Computed values

a-SiO2 with a surface OH coverage of 4.1 per nm², reaction O-H* + Hf(OtBu)4 → O-Hf(OtBu)3* + tBuOH (Hf(OtBu)4 = tetrakis(tert-butoxo)hafnium) at a full inhibitor layer of butylphosphonic acid (bound by BuPO3H2 + OH* → PC4H10O3* + H2O; 3.4 per nm²), cell footprint 1.45 nm², gas pressure set to 10 Pa | transition-state theory on r2SCAN+rVV10 (remark: not checked against measurements; crowded by its periodic images; from a constrained structure, not a true saddle; one patch of a glass that a learned potential made; other bonds change too; the final products' energy is unknown; the slab has a lower form; with estimated vibrations) | log10 of the net rate per site in s⁻¹, ignoring competing reactions (150 °C) -77.7 | log10 of the net rate per site in s⁻¹, ignoring competing reactions (250 °C) -64.5 | log10 of the net rate per site in s⁻¹, ignoring competing reactions (350 °C) -55.4